* TaN(001)/amorphous HfO₂/TaN(001) with an excess of 4.8 O atoms nm⁻², Ta atom (bonded to 1 O at 2.08 Å, 5 N at 2.23 to 2.39 Å and 1 Ta at 2.75 Å; 2.9 Å from the defect's centre; in the electrode's outer plane) at H on O's site (1.9 Å into the amorphous HfO2 from the electrode's outer plane) in a stack: r²SCAN ΔSCF (remark: atoms' shifts narrowly missed their lab check; one small model of the interface; the stack has a lower, rebuilt form; includes a wider rearrangement of the stack; atoms move off their sites) Ta 4f core-level shift relative to the same atom in the defect-free structure -0.26 eV